Computed values

Within r2SCAN with half a core hole, an O atom (neighbours Ga at 1.84 Å (which has 4 O), Zn at 1.99 Å (4 O), Zn at 2.05 Å (4 O), Zn at 2.10 Å (4 O)) in a-InGaZnO4 cooled at a rate of 3 × 10¹² K/s (defect-free quenched configuration #3, spectral broadening 1 eV, measured ZnO peak used as the energy calibration standard) (remark: such values missed their lab check; a learned potential made the glass) is found to have an O K-edge absorption onset at a cross section of 0.25 Mb of 532.81 eV, a spectral centroid E_c of the oxygen K-edge absorption in the range 528 to 548 eV of 538.95 eV, an O K-edge XAS peak position (1st of 3 peaks) of 535.2 eV, an O K-edge XAS peak position (peak 2 of 3) of 537.2 eV and a hν at O K-edge XAS peak 3 of 3 of 542.3 eV.